First-principles data

Q: What does r2SCAN meta-GGA give for Zr on the La site (Zr_La) in hexagonal La2O3 (net spin 1 μB at charge 0 and 0 μB at charge -1) (remark: from an extrapolated curve; such barriers missed their lab check, and real ones can be far lower)?
A: The ΔE_b for e⁻ capture (Marcus), initial charge state 0 is 0.08 eV.

Q: What does PBE0-D3(BJ)//ωB97X-D3(BJ) give for the gas-phase oxidative addition of HI to Ir(acac) to give IrH(acac)I (acac: acetylacetonate) (remark: the same calculation in ωB97M-V missed its lab check on transition metals' reaction enthalpies)?
A: The ΔH_r(T = 298 K) is -287.3 kJ mol⁻¹.

Q: What does ωB97M-V/SMD//B3LYP-D4 give for H2PO4⁻-promoted hydrolytic scission of the Si–N bond of the Si3N4 model cluster SiF3-NHSiH3 in water (3 further explicit waters, etchant at 1 mol/L, associative path) (remark: this method missed its lab check; ωB97M-V's Si-N barriers are far below those from measured etch rates)?
A: The activation free energy at 25 °C (largest rise from the reactants or any earlier minimum) is 48.7 kJ mol⁻¹ and the log10(k_Eyring/s⁻¹) per bond at 25 °C with 1 mol/L etchant is 4.3.

Q: What does r²SCAN+rVV10 give for the polar Pca2₁ phase of ZrO2 with 6.25 cat.% Sc and compensating vacancies on 1.56% of O sites (clamped to the polar phase's (001) plane at -3% biaxial strain, in its own lowest orientation, one quasi-random Zr30Sc2O63 cell)?
A: The unit-cell volume per cation site is 33.33 Å3 and the mean biaxial stress (tension positive) is -5.4 GPa.

Q: What does rev-vdW-DF2 with HSE06 band edges give for O on the Te site (O_Te) in rhombohedral GeTe (with the pure elements as reservoirs) (remark: not checked against measurements)?
A: The defect formation energy at mid-gap is -0.97 eV and the most stable charge state with the Fermi level at midgap is 0.00 e.

Q: What does LAK + Boltzmann transport with a constant relaxation time give for tetragonal Ge2LaNi2 [I4/mmm] (r2SCAN structure) (remark: the same calculation in r2SCAN missed its lab check on Hall coefficients for a constant mean free path)?
A: The weak-field ordinary Hall coefficient at 295 K with the magnetic field along the a axis is 2.34 ×10⁻¹⁰ m³/C, the ordinary Hall coefficient R_0 in the low-field limit (T = 295 K, H ∥ c, negative for electrons) is -1.20 ×10⁻¹⁰ m³/C and the directionally averaged low-field Hall coefficient R_0 at T = 295 K is 1.16 ×10⁻¹⁰ m³/C.

Task: estimate the rev-vdW-DF2 result for CN on O-precovered Ru(0001) (9.8 O/nm²) (1.02 nm² cell).
Answer: net QTAIM charge on the adsorbate -0.61 e, work function change upon adsorption, ΔΦ 0.14 eV and highest-frequency harmonic mode of the adsorbate 1771 cm^-1

Q: What does PBE0-D3(BJ)//ωB97X-D3(BJ) give for the dissociative (e,2e) ionization of gas-phase Al(NH2)3 to NH2⁺ and neutral Al(NH2)2 (remark: not checked against measurements)?
A: The E_th (thermochemical, 0 K) is 15.47 eV.

Task: estimate the HSE06-D3(BJ)//r²SCAN+rVV10 result for the reaction O-H* + HfCp2Cl2 → O-Hf(C5H5)Cl2* + CpH (HfCp2Cl2 = dichlorobis(cyclopentadienyl)hafnium) at a full inhibitor layer of acetylacetone (enol) (bound by Hacac + OH* → C5H7O2* + H2O; 3.3 per nm²), less one molecule per cell, on amorphous HfO2 with 6.7 OH/nm² (1.19 nm² cell) (remark: not checked against measurements; from a constrained structure, not a true saddle; one patch of a glass that a learned potential made).
Answer: TS energy relative to separated reactants 1.86 eV, activation barrier relative to the adsorbed state 2.63 eV and change in transition-state energy due to the inhibitor (inhibited − uninhibited, most favorable site on each) 2.70 eV

Q: What does RPBE//rev-vdW-DF2 give for the bond scission of adsorbed SiHCl that gives SiH* and Cl* on molybdenum (321) (remark: not checked against measurements)?
A: The surface reaction energy ΔE, each adsorbate in its own cell is -1.12 eV.

Q: What does scalar-relativistic r²SCAN give for a pair of neutral Cr and In atoms in vacuum (lowest electronic state found, classical scattering by the repulsive part of the potential, In striking Cr at rest, by laboratory energy) (remark: not checked against measurements)?
A: The nuclear stopping cross section at 321 eV is 617 eV Å², the nuclear stopping cross section at 962 eV is 1110 eV Å², the nuclear stopping cross section at 3208 eV is 1960 eV Å² and the nuclear stopping cross section at 9625 eV is 3100 eV Å².

Task: estimate the PBE0-D3(BJ)//ωB97X-D3(BJ) result for the gas-phase dissociative electron attachment e⁻ + TeH(NHMe) → TeH + NHMe⁻ (remark: not checked against measurements).
Answer: E_th (thermochemical, 0 K) 1.55 eV

Q: What does r2SCAN meta-GGA give for a Ga atom (neighbours O at 1.78, 1.85, 1.85 and 1.88 Å; nearest metal Zn at 2.99 Å; 3.89 Å from the defect) at an O vacancy (charge +1; the missing O was bonded to 3 Ga; nearest metals Ga at 1.6 Å, Ga at 2.0 Å, Ga at 2.1 Å, Zn at 3.1 Å and Ga at 3.1 Å) in a-Ga-Zn-O (cation ratio Ga:Zn = 5:1) (remark: not checked against measurements; a learned potential made the glass; this method's Ga and In couplings were 30 to 70% too small in two measured radicals; the isotropic part lacks core polarization; this form is never the stable one in HSE06)?
A: The ⁶⁹Ga Fermi-contact hyperfine constant is 50.3 MHz, the principal hyperfine parameter A_ii(⁶⁹Ga), smallest by absolute value is 48.6 MHz, the principal ⁶⁹Ga hyperfine coupling constant of intermediate magnitude is 49.2 MHz and the largest-magnitude principal value of the ⁶⁹Ga hyperfine tensor is 53.1 MHz.

Task: estimate the ωB97X-D3(BJ) result for gaseous PtBr2(CO)2⁻ (doublet, anion of: dibromodicarbonylplatinum).
Answer: distance between the central Pt atom and a coordinating Br atom 2.578 Å, distance between the central Pt atom and a coordinating C atom 1.928 Å, Br–Pt–Br interatomic angle 145 deg, Br–Pt–C angle 93 deg and C–Pt–C interatomic angle 157 deg

Task: estimate the HSE06 hybrid DFT result for a Cr substitutional (Cr_C) in diamond (C) (neutral, 2 unpaired electrons) (remark: from a small supercell, whose images affect the defect strongly).
Answer: diagonal element of the isotropic on-site force-constant matrix of Cr 38.3 eV/Å²

Task: estimate the ωB97M-V//ωB97X-D3(BJ) result for the gas-phase dissociation Cu(acac)(NH3)⁺ → Cu(NH3) + acac⁺ (rearranged) (acac: acetylacetonato) (remark: not checked against measurements; the double hybrid and the other functionals disagree).
Answer: dissociation energy D_0 5.75 eV